Calculated properties

Sn₂Ca₇GeN₂ (space group Cmmm, no. 65)
functional: r2SCAN
CIELAB lightness L*: 69
a* coordinate in CIELAB color space: 1
b* value: -1
C* (CIELAB color): 2

MgIn15Bi4 (space group P4/mmm)
functional: r²SCAN+rVV10
In 5s PDOS per atom integrated over occupied states: 1.3
EF-referenced center of mass of the occupied In 5s partial DOS: -4.73 eV
In 5p PDOS per atom integrated over occupied states: 1.8
EF-referenced center of mass of the occupied In 5p partial DOS: -3.54 eV
Bi 6s PDOS per atom integrated over occupied states: 1.8
EF-referenced center of mass of the occupied Bi 6s partial DOS: -10.66 eV

C₁₂H₁₇NO₃S (space group P1̄, no. 2)
functional: r²SCAN+rVV10
formation energy per atom: -0.24 eV atom⁻¹

Pd₉LaBa₂ (space group R3̄m, no. 166)
functional: r2SCAN
electronic density of states at the Fermi level N(EF): 0.45 per eV per atom